First-principles data

crystal & symmetry & theory & formation energy from the elements [eV/atom] \\
\hline
Sr3Pd2P3 & Cmcm & r2SCAN & -1.12 \\